Simulation summary

At the transition-state theory on ωB97M-V//r2SCAN+rVV10 level, the reaction O-[C3H9Si]* + LaCp3 → O-La(C5H5)2* + [C3H9Si]C5H5 (LaCp3 = tris(cyclopentadienyl)lanthanum) at a full inhibitor layer of (dimethylamino)trimethylsilane (bound by SiMe3(NMe2) + H* → SiC3H9* + C2H7N; 2.5 per nm²), less one molecule per cell, on amorphous HfO2 film surface with an areal OH density of 6.7/nm² (1.19 nm² supercell, gas pressure 10 Pa) (remark: not checked against measurements; a spectator ligand has slipped on or left its metal; one patch of a glass that a learned potential made; with estimated vibrations) shows a base-10 logarithm of the unimolecular rate constant from the adsorbed state in s⁻¹ at 250 °C of -12.6.
At the transition-state theory on r2SCAN+rVV10 level, the reaction Hf(NMe2)4 → Hf(NMe2)3* + NMe2* (Hf(NMe2)4 = tetrakis(dimethylamido)hafnium) at a full inhibitor layer of butylsilane (bound by SiH3(nBu) → SiC4H11* + ½ H2; 4.7 per nm²) on clean (110) facet of W (1.48 nm² supercell, gas pressure 10 Pa) (remark: not checked against measurements; from a constrained structure, not a true saddle; with estimated vibrations) shows a base-10 logarithm of the unimolecular rate constant from the adsorbed state in s⁻¹ at 250 °C of -46.0.
At the transition-state theory on HSE06-D3(BJ)//r2SCAN+rVV10 level, the reaction Ir(MeCp)(chd) → Ir(MeCp)* + chd (Ir(MeCp)(chd) = (1,3-cyclohexadiene)(methylcyclopentadienyl)iridium) on amorphous SiO2 film surface with an areal OH density of 4.1/nm² (1.45 nm² supercell, gas pressure 10 Pa) (remark: r2SCAN+rVV10 missed its lab check on sticking probabilities; one patch of a glass that a learned potential made; the products lie above the transition state; the slab has a lower form; with estimated vibrations) shows a base-10 logarithm of the unimolecular rate constant from the adsorbed state in s⁻¹ at 250 °C of -8.4.